First-principles data

Formula & Space group & Theory & Mean electron mass [electron masses] \\
\hline
Li$_{3}$AgLu$_{4}$Te$_{8}$ (lithium silver lutetium telluride) & No. 164 & SCAN+rVV10 & 0.43 \\